[PBEsol on HSE06 geometries] Si, As–vacancy pair (E center) (V_Si–As_Si), charge 0, spin 1/2, about Cs symmetry, nucleus: Si with 3 Si at 2.36 to 2.49 Å, 3.66 Å from the atom with the most spin, mean of 2 alike (remark: the isotropic part lacks core polarization): ²⁹Si Fermi contact term = -32.4 MHz, axial component b of the ²⁹Si hyperfine tensor (A∥ = a + 2b) = -2.08 MHz
[ωB97M-V/SMD//B3LYP-D4] Si–N bond cleavage in SiF₃-NHSiH₃ (a silicon nitride cluster model) by OH⁻ with N(CH₃)₄⁺ in aqueous solution, associative mechanism, 3 additional explicit waters, preformed etchant complex at 1 mol/L (remark: this method missed its lab check): electronic energy of the reactant complex relative to the isolated reactants = -61.5 kJ mol⁻¹, electronic energy of the first transition state (Si–O bond formation with hydrogen transfer) with respect to the isolated reactants = -40.8 kJ mol⁻¹, ΔEel (separated reactants → INT1 adduct) = -156.9 kJ mol⁻¹, Eel(TS2, H transfer) − Eel(separated reactants) = -84.8 kJ mol⁻¹, ΔE_elec of INT2 (adduct) vs. separated reactants = -94.1 kJ mol⁻¹, TS3 electronic energy (H transfer, vs. free reactants) = -93.8 kJ mol⁻¹
[hybrid DFT (HSE06)] GaN, substitutional Fe on the Ga site (Fe_Ga), charge 0, spin 5/2, about C3v symmetry, nucleus: Ga with 4 N at 1.94 to 1.95 Å, 3.18 Å from the atom with the most spin, mean of 3 alike (remark: the isotropic part lacks core polarization): A_iso(⁶⁹Ga) = 6.21 MHz, ⁶⁹Ga anisotropic hyperfine parameter b (A∥ = a + 2b) = 0.98 MHz
[HSE06 on r2SCAN+rVV10 geometries] 180° wall with an (010) wall plane in the polar o-phase (Pca2_1) of Hf₀.₅Zr₀.₅O₂, with the tetragonal pattern kept and the polar layers shifted by half a cell, cations ordered in planes that alternate along b (remark: not checked against measurements; the cell's two walls differ): areal energy density of the domain wall = 300.5 mJ/m², coherent domain-wall motion barrier per step, with O kept in its cation tetrahedron = 59.8 mJ/m²
[DFT-PBEsol] BN (F-43m), Zr on B's site, charge +1 (remark: from a small supercell, whose images affect the defect strongly): distance between Zr and its 4 nearest N neighbours = 1.90 Å, k_stretch(Zr–N) for the 4 nearest N atoms = 28.8 eV/Å²
[vdW-DF2] AlMe3 adsorbed on bare β-Mo2N(001), undissociated, 0.69 molecules/nm² (remark: the surface is metastable, as it has a lower form): minimum Al-Mo distance between adsorbate Al and surface Mo = 2.67 Å
[HSE06 (partly with r2SCAN force constants) + T-matrix] 4H-CSi, substitutional Cu on the Si site (Cu_Si), 4H polytype, neutral defect on the hexagonal Si site with 3 unpaired electrons (remark: not checked against measurements; leaves out scattering by the defect's spin or reorientation; from a small supercell, whose images affect the defect strongly): phonon-scattering resonance frequency f_res = 5.2 THz
[DD-r2SCAN] α-Al2O3 (R-3c), Ta on Al's site, in its lowest form at each charge (remark: not checked against measurements): P_min (q = +2, EF at VBM), lowest principal value of the elastic dipole tensor Pij (P > 0 for expansion) = 11.3 eV, intermediate principal value of the force dipole tensor (elastic dipole, positive for dilation of the crystal) in the +2 charge state, EF at the valence band top = 11.3 eV, largest principal value of the elastic dipole tensor in charge state +2 with the Fermi level at the VBM (positive for lattice expansion) = 26.8 eV
[DFT-PBEsol] rutile TiO2 with 4 Sc for Ti and 4 Ta for Ti in 8 formula units, lowest arrangement found, stress-free, space group P-421m, the ideal rutile cell's axes a ≤ b (remark: the same calculation in r2SCAN+rVV10 missed its lab check; undoped rutile TiO2 comes out much too soft): soft TO mode frequency for E ∥ a = 179 cm^-1, wavenumber of the soft transverse optical phonon polarised along b = 179 cm^-1, ω_soft (E ∥ c) = 281 cm^-1, fractional soft-mode contribution to ε_ion along a = 0.26, relative contribution of the soft mode to the lattice dielectric constant along b = 0.26, fractional soft-mode contribution to ε_ion along c = 0.96
[CCSD(T)//PBE0-D3(BJ)] gas-phase reaction AlH2Et → AlHEt + H (remark: not checked against measurements): bond dissociation enthalpy at 298 K = 354.6 kJ mol⁻¹
[HSE06 ΔSCF on r2SCAN geometries] amorphous InGaZnO4, O atom (of a hydroxyl; neighbours Zn at 1.94 Å (which has 4 O), Ga at 1.94 Å (5 O); H at 0.994 Å; 0.99 Å from the defect) at interstitial H (charge -1; as a hydroxyl; nearest metals Zn at 2.4 Å, Ga at 2.5 Å, Ga at 2.7 Å, Zn at 2.9 Å and Zn at 2.9 Å) (remark: a learned potential made the glass; it may ionize in a larger cell; metals trap two of the electrons, and in HSE06 such forms are almost never as stable as charge +1; without the cell's charged background, about 0.2 eV higher per unit of positive charge): O 1s BE shift vs. mean O BE of the defect-free film = 1.00 eV
[transition-state theory on ωB97M-V//r2SCAN+rVV10 with a CCSD(T) cluster correction] α-cristobalite SiO₂(101) with 4.9 × 10¹⁴ F atoms per cm², etch step (*O)SiF3 + CH3F(g) → *OCH3 + SiF4(g) (CH3F breaking the last Si-O back bond; once the site has reacted with 2 HF), 1.63 nm² surface cell (remark: r2SCAN+rVV10 missed its lab check on barriers): log10(rate/s⁻¹) per free site, from the gas at 1 Torr and 25 °C = -43.3, log10(rate/s⁻¹) per free site, from the gas at 1 Torr and 250 °C = -24.2, log10(rate/s⁻¹) per free site, from the gas at 1 Torr and 600 °C = -13.8, log10 k_ads→TS (s⁻¹) at 25 °C, adsorbed state as reactant = -38.9, log10 k_ads→TS (s⁻¹) at 250 °C, adsorbed state as reactant = -17.3, log10 k_ads→TS (s⁻¹) at 600 °C, adsorbed state as reactant = -5.8
[LAK on r2SCAN geometries] amorphous oxide with a metal composition of In:Ga:Zn = 1:2:1, O atom (bonded to 3 Ga; to 3 Ga and 1 Zn without the defect; 3.59 Å from the defect) at an O vacancy holding two H (charge +2; as one H on metal and a hydroxyl; the missing O was bonded to 2 In, 1 Ga and 1 Zn; nearest metals Zn at 2.0 Å, Ga at 2.1 Å, In at 2.5 Å, In at 2.9 Å and Ga at 3.2 Å) (remark: such values missed their lab check; a learned potential made the glass): ¹⁷O C_Q = 3.59 MHz
[HSE06 (relaxed in HSE06)] one added water molecule (whole or as two hydroxyls) in amorphous In-Ga-Zn oxide (In:Ga:Zn = 3:1:1), at a site beside a void where it rests at charge 0 as two hydroxyls, with O bonded to Zn at 2.04 Å, Zn at 2.08 Å, Zn at 2.12 Å, and O bonded to Ga at 2.10 Å, In at 2.12 Å, Zn at 2.12 Å (remark: a learned potential made the glass; not checked against measurements, and a related check on crystals missed; one site in one model): total energy of the two-hydroxyl configuration minus that of the molecular configuration = -0.49 eV
[rev-vdW-DF2] reaction Ti(C6H6)2* → Ti(cyclo[CCHCHCHCHCH])(C6H6)* + H* on Al-terminated γ-TiAl(110) (remark: this method puts whole depositions too far uphill): ΔE of reaction with adsorbates at infinite separation = -1.11 eV
[scalar-relativistic Hartree-Fock] neutral Fe atom interacting with a neutral Y atom in vacuum, lowest potential curve found, separated-atom asymptote set to zero (remark: not checked against measurements): interaction energy ΔE_int at 1.2 Å = 42.94 eV, interaction energy ΔE_int at 1.3 Å = 28.80 eV, interaction energy ΔE_int at 1.4 Å = 19.76 eV, interaction energy ΔE_int at 1.5 Å = 14.02 eV, interaction energy ΔE_int at 1.6 Å = 10.45 eV, interaction energy ΔE_int at 1.8 Å = 6.154 eV
[a collision-limit estimate on r2SCAN-D4//PBE0-D3(BJ)] the gas-phase reaction AlF3(OMe2) → AlF3 + Me2O (remark: not checked against measurements): upper bound on log10(k∞/s⁻¹) at 200 °C = 1.1, upper bound on log10(k∞/s⁻¹) at 300 °C = 3.9, upper bound on log10(k∞/s⁻¹) at 400 °C = 5.9
[HSE06 on r2SCAN geometries] amorphous oxide with a metal composition of In:Ga:Zn = 4:1:1, In atom (bonded to 6 O; 3.98 Å from the defect) at an O vacancy holding one H (charge -1; as H on metal; the missing O was bonded to 2 In and 1 Ga; nearest metals In at 1.7 Å, In at 1.8 Å, In at 2.1 Å, In at 3.0 Å and In at 3.6 Å) (remark: such values missed their lab check, which had only other elements; a learned potential made the glass; it may ionize in a larger cell; metals trap two of the electrons, and in HSE06 such forms are almost never as stable as charge +1): indium-115 quadrupolar coupling C_Q = 177 MHz
[PBE0-D3(BJ)] gas-phase reaction Ge(NMe2)(OH)3 → Ge(OH)3 + NMe2 (remark: not checked against measurements): bond dissociation enthalpy at 298 K = 300.6 kJ mol⁻¹, entropy change of the reaction at 298 K and 1 bar = 194 J/(mol K)
[RPBE on rescaled PBEsol geometries] cubic Al (Fm3̄m, no. 225), open ledge with line direction [112̄] on the (111)-oriented surface, no reconstruction, monolayer-high, from the (354) vicinal surface with 11.4 Å wide terraces (remark: rough, as it depends on the slab's thickness; such dipoles came out smaller than the few measured ones): step-induced dipole moment μ per edge repeat (μ > 0 lowers the work function) = -0.123 D
[transition-state theory on optB88-vdW//r2SCAN+rVV10 (no better than guessing on published processes)] bare Ru(0001) as against amorphous SiO₂ with 4.1 × 10¹⁴ OH/cm², initial uptake of (2,4-dimethylpentadienyl)(ethylcyclopentadienyl)ruthenium after the inhibitor butanal (100 Pa; a full layer wherever it stays), p_precursor = 10 Pa (remark: r2SCAN+rVV10 missed its lab check on sticking probabilities; first steps on ideal surfaces, not a film's selectivity; one patch of a glass that a learned potential made; the slab has a lower form; this approach missed its lab check on selectivity; uptake on Ru(0001) may be too high; uptake on SiO2 is rough): log10 of the uptake rate ratio of Ru(0001) to SiO₂ at 250 °C = -4.8, log10 of the uptake rate ratio of Ru(0001) to SiO₂ at 350 °C = -5.0
[ωB97M-V//ωB97X-D3(BJ)] gas-phase abstraction pathway from Ni(dmap)2 + H to Ni(CH₃N(CH₃)CH₂CH(CH₂)O)(dmap) + H₂, dmap: 1-dimethylamino-2-propoxide (remark: this method missed its lab check on transition metals' reaction enthalpies): enthalpy of reaction at 298 K = -3.1 kJ mol⁻¹, ΔrG(100 °C, 1 bar) = -16.1 kJ mol⁻¹, ΔrG(200 °C, 1 bar) = -19.8 kJ mol⁻¹, ΔrG(300 °C, 1 bar) = -23.8 kJ mol⁻¹, ΔrG(400 °C, 1 bar) = -27.8 kJ mol⁻¹
[r2SCAN+rVV10] B1-phase GaN with Zn occupying 16.7% and Zr occupying 16.7% of cation sites, stress-free, Ga₃₂Zn₈Zr₈N₄₈ SQS supercell, one configuration: average volume per cation = 20.08 Å^3
[rev-vdW-DF2] adsorbed MoO(CH₃)Cl₂ on Mo(110) (remark: this method missed its lab check; a bond is so stretched that an adsorbate may be little more than its pieces; some starts fell apart, so it may be short-lived): formation energy relative to Mo(s), CH₄(g), HCl(g), H₂O(g) and H₂(g) = -3.82 eV
[a collision-limit estimate on PBE0-D3(BJ)] gas-phase reaction GeH2Me2 → GeH2Me + Me (remark: not checked against measurements): upper bound on log10(k∞/s⁻¹) at 200 °C = -16.9, upper bound on log10(k∞/s⁻¹) at 300 °C = -10.7, upper bound on log10(k∞/s⁻¹) at 400 °C = -6.4
[HSE06 on r2SCAN geometries] amorphous oxide with a metal composition of In:Ga:Zn = 1:1:4, O atom (bonded to 1 In, 1 Ga and 2 Zn; 2.66 Å from the defect) at interstitial H (charge -1; as H on metal; nearest metals Zn at 1.7 Å, In at 2.0 Å, Zn at 2.4 Å, Zn at 3.1 Å and Ga at 3.3 Å) (remark: such values missed their lab check; a learned potential made the glass; usually not the lowest form at this charge): ¹⁷O C_Q = -4.01 MHz
[DFT (r2SCAN)] orthorhombic Si₂Ti (Fddd, no. 70), cleavage along the (011) plane, C54, lattice parameters b < a < c, interplanar spacing at the cut 2.08 Å, Ti and Si in the top layer of each surface (remark: r2SCAN probably overstates the clean faces' magnetism): normal traction Tn at rigid opening δ = 1.05 Å = 22.3 GPa, normal traction Tn at rigid opening δ = 1.4 Å = 13.8 GPa, normal traction Tn at rigid opening δ = 1.9 Å = 6.44 GPa, normal traction Tn at rigid opening δ = 2.6 Å = 2.21 GPa, normal traction Tn at rigid opening δ = 3.6 Å = 0.53 GPa
[ωB97M-V//PBE0-D3(BJ)] gas-phase reaction SiH3Me + NH3 → SiH2Me(NH2) + H2 (remark: not checked against measurements; the barrier from the reactants' complex may be much higher): enthalpy of activation, ΔH‡, at T = 298 K for a single step, with separated reactants as the zero of enthalpy = 168.2 kJ mol⁻¹, one-step Gibbs free energy barrier at 298 K and 1 bar relative to the separated reactants = 207 kJ mol⁻¹, one-step Gibbs free energy barrier at 500 K and 1 bar relative to the separated reactants = 235 kJ mol⁻¹, one-step Gibbs free energy barrier at 700 K and 1 bar relative to the separated reactants = 262 kJ mol⁻¹
[transition-state theory on rev-vdW-DF2//r2SCAN+rVV10] bare Cu(111), reaction HfCp(NMe2)3 → Hf(C5H5)(NMe2)2* + NMe2* (HfCp(NMe2)3 = (cyclopentadienyl)tris(dimethylamido)hafnium) at a full inhibitor layer of acetylacetone (enol) (bound by Hacac → C5H7O2* + ½ H2; 2.7 per nm²), less one molecule per cell,, 1.48 nm² cell, gas at 10 Pa (remark: not checked against measurements; an unconfirmed saddle; the inhibitors move aside, over an unknown barrier; the product can fall back, so it assumes a further step that takes 1 s; with estimated vibrations): log10 of the net rate per site in s⁻¹ at 150 °C, ignoring competing reactions = -21.8, log10 of the net rate per site in s⁻¹ at 250 °C, ignoring competing reactions = -20.9, log10 of the net rate per site in s⁻¹ at 350 °C, ignoring competing reactions = -20.3
[rev-vdW-DF2] β-Si3N4(0001) with 6.0 NH2 and 6.0 NH per nm², band of the symmetric N-H stretch of NH2 bonded to Si (one mode per cell) at the reacting site before the step N-MoF5* + N2H4 → N-MoF4(NHNH2)* + HF (earlier: MoF6 binds at N-H and loses F as HF; one surface proton had also moved), 1.5 nm² cell (remark: such values missed their lab check in r2SCAN+rVV10): harmonic vibrational frequency = 3402 cm^-1
[r2SCAN ΔSCF] m-HfO₂, defect pair of interstitial H and substitutional S on the O site (Hᵢ–S_O), charge +1, on the O site with 3 Hf at 2.04 to 2.14 Å, atom: O with 1 H at 0.98 Å, 3 Hf at 2.22 to 2.27 Å, 2 O at 2.53 to 2.66 Å and 1 S at 2.67 Å, 1.0 Å from the defect (remark: such values missed their lab check): O 1s BE shift referenced to the same crystallographic site in the pristine host = 2.15 eV, O 1s core-level binding energy shift relative to the average over O sites in the perfect crystal = 1.91 eV, initial-state component of the oxygen 1s XPS chemical shift, referenced to the same crystallographic site in the defect-free host = 1.58 eV, final-state contribution to the O 1s core-level shift relative to the same site in the perfect crystal = 0.57 eV
[hybrid DFT (HSE06)] wurtzite AlN (P63mc), Ti on Al's site (remark: this method missed its lab check): most positive thermodynamically stable charge state = 1 e, lowest stable charge state = -1 e